{"formula": "8-formula-unit CaTiO₃ perovskite supercell with 2 Sr substituted for Ca and 2 Zr for Ti", "case": "single quasirandom supercell relaxed to zero stress, Cc, pseudocubic axes ordered a ≤ b ≤ c", "xc": "PBEsol on r2SCAN+rVV10 geometries", "remark": "not checked against measurements", "mean Born effective charge of Sr along a [e]": 2.43, "mean Born effective charge of Sr along b [e]": 2.43, "mean Born effective charge of Sr along c [e]": 2.61, "mean Born effective charge of Ca along a [e]": 2.49, "mean Born effective charge of Ca along b [e]": 2.49, "mean Born effective charge of Ca along c [e]": 2.56}